DFT results

Boltzmann equation in the hybrid HSE06 run on TlBaMg3V3O12 [C2/c] finished: off-diagonal fraction κOD/κL at 300 K from phonon Boltzmann transport at the HSE06 level = 59.54 %, ratio of maximum to minimum directional lattice thermal conductivity at 300 K from the Boltzmann transport equation with HSE06 = 1.47, lowest principal lattice thermal conductivity (LTC) at 300 K from an HSE06 phonon BTE calculation = 0.89 W/(m·K), mean phonon Γ/ω (HSE06, 300 K) = 7.3 %, average κL at 300 K (HSE06, BTE) = 1.06 W/(m·K)
Boltzmann equation in the hybrid HSE06 run on Sc4C3 [I-43d] finished: off-diagonal fraction κOD/κL at 300 K from phonon Boltzmann transport at the HSE06 level = 6.43 %, ratio of maximum to minimum directional lattice thermal conductivity at 300 K from the Boltzmann transport equation with HSE06 = 1.00, lowest principal lattice thermal conductivity (LTC) at 300 K from an HSE06 phonon BTE calculation = 11.79 W/(m·K), average phonon linewidth-to-frequency ratio at 300 K from the Boltzmann transport equation with HSE06 = 0.96 %, directionally averaged HSE06 κL at 300 K = 11.8 W/(m·K)
Boltzmann equation in the hybrid HSE06 run on GeSi3 [Pna21] finished: off-diagonal fraction κOD/κL at 300 K from phonon Boltzmann transport at the HSE06 level = 0.00 %, ratio of maximum to minimum directional lattice thermal conductivity at 300 K from the Boltzmann transport equation with HSE06 = 1.05, lowest principal lattice thermal conductivity (LTC) at 300 K from an HSE06 phonon BTE calculation = 65.48 W/(m·K), average phonon linewidth-to-frequency ratio at 300 K from the Boltzmann transport equation with HSE06 = 0.30 %, directionally averaged HSE06 κL at 300 K = 66.5 W/(m·K) [expt.: Si0.75Ge0.25 (alloy, amorphous): thermal conductivity = 0.76 W/(m K) (298 K, cross-plane, sputtered film)]
Boltzmann equation in the hybrid HSE06 run on Tl2PbVO4 [Pnma] finished: off-diagonal fraction κOD/κL at 300 K from phonon Boltzmann transport at the HSE06 level = 24.76 %, average phonon linewidth-to-frequency ratio at 300 K from the Boltzmann transport equation with HSE06 = 4.76 %
Boltzmann equation in the hybrid HSE06 run on rhodium(III) oxide(II) finished: off-diagonal fraction κOD/κL at 300 K from phonon Boltzmann transport at the HSE06 level = 0.51 %, ratio of maximum to minimum directional lattice thermal conductivity at 300 K from the Boltzmann transport equation with HSE06 = 1.25, lowest principal lattice thermal conductivity (LTC) at 300 K from an HSE06 phonon BTE calculation = 47.17 W/(m·K), average phonon linewidth-to-frequency ratio at 300 K from the Boltzmann transport equation with HSE06 = 0.38 %, directionally averaged HSE06 κL at 300 K = 54.7 W/(m·K)
Boltzmann equation in the hybrid HSE06 run on tantalum pentoxide (Ta2O5) [Pmmn] finished: off-diagonal fraction κOD/κL at 300 K from phonon Boltzmann transport at the HSE06 level = 4.00 %, ratio of maximum to minimum directional lattice thermal conductivity at 300 K from the Boltzmann transport equation with HSE06 = 3.15, phonon thermal conductivity κph at 300 K in the direction of poorest heat conduction, calculated with HSE06 = 6.00 W/(m·K), average phonon linewidth-to-frequency ratio at 300 K from the Boltzmann transport equation with HSE06 = 2.30 %, average κL at 300 K (HSE06, BTE) = 12.15 W/(m·K) [expt.: Ta2O5 (phase not stated): thermal conductivity = 0.12 W/(m K) (cross-plane, 0.5-2.0 um sputtered film on silicon)]
Boltzmann equation in the hybrid HSE06 run on AgBiS2 [Pnma] finished: off-diagonal fraction κOD/κL at 300 K from phonon Boltzmann transport at the HSE06 level = 14.39 %, ratio of maximum to minimum directional lattice thermal conductivity at 300 K from the Boltzmann transport equation with HSE06 = 2.34, lowest principal lattice thermal conductivity (LTC) at 300 K from an HSE06 phonon BTE calculation = 0.73 W/(m·K), average phonon linewidth-to-frequency ratio at 300 K from the Boltzmann transport equation with HSE06 = 7.69 %, directionally averaged HSE06 κL at 300 K = 1.17 W/(m·K) [expt.: AgBiS2 (phase not stated): thermal conductivity = 0.68 W/(m K) (298 K, lattice part, n-type)]
Boltzmann equation in the hybrid HSE06 run on GeB2O5 [P21] finished: off-diagonal fraction κOD/κL at 300 K from phonon Boltzmann transport at the HSE06 level = 2.48 %, ratio of maximum to minimum directional lattice thermal conductivity at 300 K from the Boltzmann transport equation with HSE06 = 1.61, phonon thermal conductivity κph at 300 K in the direction of poorest heat conduction, calculated with HSE06 = 11.5 W/(m·K), average phonon linewidth-to-frequency ratio at 300 K from the Boltzmann transport equation with HSE06 = 0.60 %, average κL at 300 K (HSE06, BTE) = 14.25 W/(m·K)
Boltzmann equation in the hybrid HSE06 run on ordered Ga0.5Al0.5F3 [R32] finished: off-diagonal fraction κOD/κL at 300 K from phonon Boltzmann transport at the HSE06 level = 10.60 %, ratio of maximum to minimum directional lattice thermal conductivity at 300 K from the Boltzmann transport equation with HSE06 = 1.18, lowest principal lattice thermal conductivity (LTC) at 300 K from an HSE06 phonon BTE calculation = 6.11 W/(m·K), average phonon linewidth-to-frequency ratio at 300 K from the Boltzmann transport equation with HSE06 = 1.76 %, directionally averaged HSE06 κL at 300 K = 6.5 W/(m·K)
Boltzmann equation in the hybrid HSE06 run on ordered Ga0.25Al0.75N [Pmn2_1] finished: off-diagonal fraction κOD/κL at 300 K from phonon Boltzmann transport at the HSE06 level = 0.00 %, ratio of maximum to minimum directional lattice thermal conductivity at 300 K from the Boltzmann transport equation with HSE06 = 1.14, lowest principal lattice thermal conductivity (LTC) at 300 K from an HSE06 phonon BTE calculation = 110.36 W/(m·K), average phonon linewidth-to-frequency ratio at 300 K from the Boltzmann transport equation with HSE06 = 0.30 %, average κL at 300 K (HSE06, BTE) = 119.48 W/(m·K), κl,avg (HSE06, T = 300 K, grain size 20 nm) = 13.3 W/(m·K)
Boltzmann equation in the hybrid HSE06 run on cotunnite hafnium oxide [Pnma] finished: off-diagonal fraction κOD/κL at 300 K from phonon Boltzmann transport at the HSE06 level = 6.82 %, ratio of maximum to minimum directional lattice thermal conductivity at 300 K from the Boltzmann transport equation with HSE06 = 1.43, lowest principal lattice thermal conductivity (LTC) at 300 K from an HSE06 phonon BTE calculation = 5.70 W/(m·K), average phonon linewidth-to-frequency ratio at 300 K from the Boltzmann transport equation with HSE06 = 2.32 %, average κL at 300 K (HSE06, BTE) = 7.04 W/(m·K), κl,avg (HSE06, T = 300 K, grain size 20 nm) = 4.3 W/(m·K) [expt.: HfO2 (phase not stated): thermal conductivity = 1.73 W/(m K) (ceramic)]
Boltzmann equation in the hybrid HSE06 run on Li6CuB4O10 [P-1] finished: off-diagonal fraction κOD/κL at 300 K from phonon Boltzmann transport at the HSE06 level = 18.65 %, average phonon linewidth-to-frequency ratio at 300 K from the Boltzmann transport equation with HSE06 = 3.97 %